First-principles data

- Mg5RhCu (P4/mmm): PBEsol lowest ω_opt(Γ) (< 0 if imaginary) 74.32 cm⁻¹
- Sc2TiC3 (P-3m1): PBEsol heat of formation -0.44 eV per atom